DFT results

double perovskite Ba2LuOsO6, 189Os Mössbauer effect by r2SCAN → δ(Os) relative to the ¹⁸⁹Ir source -0.09 mm/s
Li4OsO5 (space group I4/m), 189Os Mössbauer effect by r2SCAN → δ(Os) relative to the ¹⁸⁹Ir source -0.75 mm/s
NpOsPN (space group P4/nmm), 189Os Mössbauer spectrum by r2SCAN → δ(Os) relative to the ¹⁸⁹Ir source 0.53 mm/s
Ra2GdOsO6 (space group Fm-3m), 189Os Mössbauer effect by r2SCAN → δ(Os) relative to the ¹⁸⁹Ir source -0.07 mm/s
Sc2OsZn (space group P4/mmm), 189Os Mössbauer effect by r2SCAN → δ(Os) relative to the ¹⁸⁹Ir source -1.13 mm/s
Ho2OsGe2 (space group C2/m), 189Os Mössbauer effect by r2SCAN → δ(Os) relative to the ¹⁸⁹Ir source 0.29 mm/s
CsNaOsO4 (space group I-4), 189Os Mössbauer effect by r2SCAN → δ(Os) relative to the ¹⁸⁹Ir source -3.33 mm/s
Pu2Os3Si (space group R-3m), 189Os Mössbauer effect by r2SCAN → δ(Os) relative to the ¹⁸⁹Ir source -0.84 mm/s
BaOsO4Br (space group C2/m), 189Os Mössbauer spectrum by r2SCAN+rVV10 → δ(Os) relative to the ¹⁸⁹Ir source -2.44 mm/s
RaOsF6 (space group R-3m), 189Os Mössbauer spectrum by r2SCAN → δ(Os) relative to the ¹⁸⁹Ir source 1.49 mm/s
NaOsH2Cl8 (space group C2/m), 189Os Mössbauer effect by r2SCAN+rVV10 → δ(Os) relative to the ¹⁸⁹Ir source 0.13 mm/s
Fr4OsO4 (space group I4/m), 189Os Mössbauer spectrum by r2SCAN+rVV10 → δ(Os) relative to the ¹⁸⁹Ir source -1.72 mm/s